| Formula | Symmetry | System | Theory | Remark | Result |
|---|---|---|---|---|---|
| SrSi2 | R-3m | (11-20) facet, t_film = 7.8 Å | r2SCAN+D3(BJ) | - | density of states N(E) averaged over approximately EF ± 0.2 eV 0.446 states/eV per atom |
| Al8As3PBi4 | R3m | - | DFT (PBE) | - | calculated density 4.903 g/cc; mean nearest-neighbor separation 2.536 angstrom; a-axis lattice constant 8.538 angstrom; lattice constant c 21.05 angstrom; mean bond length at the As site for 4-fold coordination 2.556 angstrom; mean bond length at the P site for 4-fold coordination 2.491 angstrom |
| CoPd2Ni | Pmmm | - | PET-OMat-S (machine-learned potential) | - | min. optical phonon freq. at Γ (imag. as negative) 96.27 cm-1 |
| CdFe3O4 | Fmmm | - | DFT (PBE) | not the ground state | formation enthalpy -0.9 eV per atom |